First-principles data

- MgN₆Sc₃Zr₂ (No. 12): r2SCAN meta-GGA elastic constant (C11) 438 GPa, elastic constant (C12) 112 GPa, elastic constant (C13) 116 GPa, elastic constant (C22) 451 GPa, elastic constant (C23) 97.8 GPa, elastic constant (C33) 430 GPa
- K₂P₃ (No. 69): r2SCAN+rVV10 hole mass (along b) 0.50 m_e, hole mass (along a) 0.69 m_e, hole mass (along c) 2.2 m_e
- Mg4Zn2Ga5 (P2/m): r2SCAN meta-GGA unscreened plasma energy of free electrons 7.80 eV, least unscreened plasma energy over polarisations 6.94 eV, lowest plasmon 13.16 eV, plasmonic quality −ε1/ε2 at 633 nm 1.7, sunlight absorbed by an opaque piece 14 %, daylight through a 10 nm film 16 %
- CoGa₂Mn (No. 139): r2SCAN meta-GGA mean Bader charge (Mn) 0.46 e, mean Bader charge (Co) -0.25 e, mean Bader charge (Ga) -0.11 e